[r²SCAN+U] AgV2P3O12 [R-3c]: conduction-band effective mass parallel to the ab plane = 20 m_e, electron effective mass along c = 31 m_e